DFT results

| Compound | Symmetry | System | Functional | Net magnetic moment [μB/atom] |
|---|---|---|---|---|
| MoFeB | Fmmm | +3% biaxial strain in the (001) plane, other dimensions held | DFT (PBE) | 0.00 |
| CrTaS4 | Cmmm | -1.5% uniaxial strain along [010] | DFT (PBEsol) | 0.44 |
| Gd$_{2}$PtCd$_{2}$In$_{6}$ | P4/mmm, no. 123 | - | PBE+U | 0.00 |
| FeCo2Ni4Au | Pmm2 | - | vdW-DF2 | 1.02 |